{"formula": "wurtzite AlP", "sg": "#186", "case": "-1% biaxial strain in the (0001) plane", "xc": "GFN1-xTB (tight binding)", "strain energy per atom [meV/atom]": 2.124, "avg. in-plane stress (+ = tension) [GPa]": -1.621}
{"formula": "Cd3HgSTe3", "sg": "P3m1", "case": "-1.5% uniaxial strain along [11-20]", "xc": "Stillinger-Weber (force field)", "strain energy per atom [meV/atom]": 1.270, "uniaxial tensile stress (negative in compression) [GPa]": -0.855}